Crystal; Symmetry; Case; Method; Remark; Result
tetragonal SnHg₂SiAs₄; I-4, No. 82; (001) biaxial strain, ε = +2%; r²SCAN+rVV10; -; "strain energy per atom 4.603 meV per atom; avg. in-plane stress (+ = tension) 1.387 GPa"
Tl2Ga2Se3Te; R3m; +2.4% biaxial strain in the (0001) plane; BEEF-vdW; -; "strain energy per atom 6.390 meV per atom; avg. in-plane stress (+ = tension) 1.278 GPa"
rhombohedral Ga₄InP₅; R3m, No. 160; +1% [0001] uniaxial strain; GFN1-xTB (tight binding); -; "strain energy per atom 0.874 meV per atom; longitudinal stress in uniaxial tension (+) or compression (−) 1.218 GPa"
monoclinic Ga₂In₂Se₃Te; Cm, No. 8; (100) biaxial strain, ε = +1%; r²SCAN+rVV10; -; "strain energy per atom 1.670 meV per atom; avg. in-plane stress (+ = tension) 0.928 GPa"
monoclinic Mo₂ZrO₈; C2/c, No. 15; +2% [100] uniaxial strain, lateral dimensions fixed; PET-MAD-S 1.6 (machine-learned potential); -; "strain energy per atom 2.867 meV per atom; longitudinal stress in uniaxial tension (+) or compression (−) 3.535 GPa"
hexagonal GaInBP₃; P6₃mc, No. 186; (0001) biaxial strain, ε = -1%; PET-OMAD-S (machine-learned potential); -; "strain energy per atom 1.957 meV per atom; avg. in-plane stress (+ = tension) -1.694 GPa"
rhombohedral Sb₂S₂Se; R-3m, No. 166; (0001) biaxial strain, ε = -1.5%; r²SCAN+D3(BJ); doubtful; strain energy per atom 3.879 meV per atom
monoclinic Mo₅Sc; C2/m, No. 12; +1.5% equibiaxial strain in (001), other strain components zero; SevenNet-0 (machine-learned potential); -; "strain energy per atom 9.064 meV per atom; avg. in-plane stress (+ = tension) 5.509 GPa"